compound & space group & theory & remark & enthalpy of mixing ΔH_mix from the Cmcm end members Al2TiO5 and Al2HfO5 [meV per atom] \\
\hline
Al4HfTiO10 & Amm2 & r2SCAN+D3(BJ) & doubtful: the cell and its end members may not have kept one structure & 3.067 \\